Calculated properties

Task: estimate the DD-PBE0 on HSE06 geometries result for a pair made of O-site C and Hf-site Ca in baddeleyite-type hafnium oxide (charge -1, spin 1/2, on the O site with 3 Hf at a mean 2.08 Å, about C1 symmetry, nucleus: O with 4 Hf at 2.11 to 2.23 Å, 2.69 Å from the atom with the most spin).
Answer: isotropic hyperfine interaction with the oxygen-17 nucleus -5.88 MHz, anisotropic part b of the ¹⁷O hyperfine interaction (A∥ = a_iso + 2b) -1.96 MHz, CQ(¹⁷O) -0.90 MHz and Voronoi atomic spin population ρ 0.013 electrons